Simulation summary

surface reaction MoCl$_{4}$_ads → MoCl$_{3}$_ads + Cl_ads on Mo(321) with 10.8 × 10¹⁴ cm⁻² of preadsorbed O, slab area 1.11 × 10⁻¹⁴ cm² per cell by harmonic transition-state theory on rev-vdW-DF2 (remark: this method missed its lab check on clean surfaces' barriers; the layer rearranges into a higher form than its reference, and a lower one may exist; may be too fast, as any rise to the separated fragments isn't counted) → log10 of the reactive sticking coefficient at 300 °C, neglecting site blocking by the layer 0.0
the reaction Ru(acac)3* → Ru(CH3C(O)CHC(CH2)O)(acac)2* + H* on Ru(10-15) precovered with 4.1 CH3 per nm², 1.69 nm² cell, acac: acetylacetonate by harmonic transition-state theory on r²SCAN+rVV10//rev-vdW-DF2 (remark: the same calculation in rev-vdW-DF2 missed its lab check on clean surfaces' barriers; any barrier to entering the layer is left out; may be too fast, as any rise to the separated fragments isn't counted) → log10 of the reactive sticking coefficient at 300 °C, neglecting site blocking by the layer 0.0
reaction Cu(P(CH3)3)(Cp)* → Cu(P(CH3)3)* + (Cp)* on Al-terminated θ-CuAl2(001) precovered with 2.7 CH3CH(CH2)CH3 per nm², slab area 1.83 × 10⁻¹⁴ cm² per cell by harmonic transition-state theory on RPBE//rev-vdW-DF2 (remark: the saddle has no imaginary mode on a rigid slab; the surface itself rearranges; the layer rearranges into a higher form than its reference, and a lower one may exist; the search may have missed a lower arrangement of the layer; may be too fast, as any rise to the separated fragments isn't counted) → log10 of the reactive sticking coefficient at 300 °C, neglecting site blocking by the layer -18.2
reaction Ru(acac)2(CO)2* → Ru(CH3C(O)CC(CH3)O)(acac)(CO)2* + H* on Al-terminated RuAl(100) precovered with 14.9 Al per nm², 1.61 nm² cell, acac: acetylacetonate by harmonic transition-state theory on optB88-vdW//rev-vdW-DF2 (remark: the same calculation in rev-vdW-DF2 missed its lab check on clean surfaces' barriers; the layer is metastable; may be too fast, as any rise to the separated fragments isn't counted) → log10 of the probability of reaction per surface impingement from the gas at 300 °C -4.7